Computed values

## Pt(111) (clean surface), C atom (bonded to 3 H and N; one of 2 alike) of intact adsorbed SiMe3(NMe2), coverage 0.94 × 10¹⁴ cm⁻²
PBEsol ΔSCF on r2SCAN+rVV10 geometries results
remark: its lab check passed, but had no case like this
C 1s binding energy (referenced to the Fermi level, calibrated to one measured line): 284.89 eV

## Ru(0001), with a quarter layer of O in hcp hollows (2×2), C atom (bonded to 3 H and C; one of 8 alike) of intact adsorbed Hf(NEt2)4, coverage 0.57 per nm²
RPBE ΔSCF on r2SCAN+rVV10 geometries results
remark: its lab check passed, but had no case like this; the hole is probably overscreened in this small cell; a charge-transfer final state, so the main line may lie higher
C 1s binding energy (referenced to the Fermi level, calibrated to one measured line): 285.11 eV

## bare anatase TiO2(101), C atom (bonded to O and 2 C; one of 2 alike) of intact adsorbed acetylacetone (enol), coverage 0.86 per nm²
PBEsol ΔSCF on r2SCAN+rVV10 geometries results
remark: less sure, as electrons probably drifted into a level that the hole pulls down
C 1s binding energy (referenced to the vacuum level of the adsorbate-free surface, calibrated to one measured line): 293.03 eV

## low-cristobalite SiO₂ (101) facet carrying trimethylsilyloxy groups at 2.4/nm² and OH at 2.4/nm², C atom (in a molecule with no bond to the surface; bonded to 3 H and C; one of 4 alike) of intact adsorbed Hf(NEtMe)4, coverage 0.61 × 10¹⁴ cm⁻²
r2SCAN ΔSCF on r2SCAN+rVV10 geometries results
remark: its lab check passed, but had no case like this; one of several forms of this termination
C 1s binding energy (referenced to the vacuum level of the adsorbate-free surface, calibrated to one measured line): 289.31 eV